Calculated properties

the reaction HfH(cyclo[CCHCHCHCH])* → HfH* + cyclo[CCHCHCHCH]* on Hf/N-terminated HfN(100)
functional: harmonic transition-state theory on rev-vdW-DF2
remark: this method missed its lab check on barriers; DFT didn't follow the whole path
log10 of the forward rate constant in s⁻¹ at 200 °C: -10.2
log10 of the forward rate constant in s⁻¹ at 300 °C: -6.2
log10 of the forward rate constant in s⁻¹ at 400 °C: -3.3
log10 of the backward rate constant in site⁻¹ s⁻¹ at 300 °C and unit coverages: 8.9